First-principles data

Crystal & Space group & Functional & Result \\
\hline
Y$_{3}$Mg$_{2}$ & P4/mmm & r2SCAN meta-GGA & energy of formation -0.08 eV per atom \\
K2CaCu6O2(AsO4)4 & C2 & r2SCAN meta-GGA & volume 13.6 Å³ per atom \\